near-interface oxygen vacancy in a-SiO2/a-InGaZnO4, 0.8 angstroms inside the InGaZnO4 (amorphous) from interface 1 by TASK (remark: one site in one model; one charge is only metastable; the glass itself may hold the carrier; a lower structure may be missing; the same calculation in HSE06 missed its lab check) → transition level above valence band of amorphous InGaZnO4 (+2/+1) 2.68 eV
V_O–2H complex near the interface of a-Al2O3 on a-InGaZnO4, 1.5 angstroms inside the InGaZnO4 (amorphous) from interface 1 by r2SCAN meta-GGA (remark: one site in one model; a metastable level in HSE06; the glass itself may hold the carrier; the passivant doesn't stay bonded at the defect; the same calculation in HSE06 missed its lab check) → transition level above valence band of amorphous InGaZnO4 (+3/+2) 0.27 eV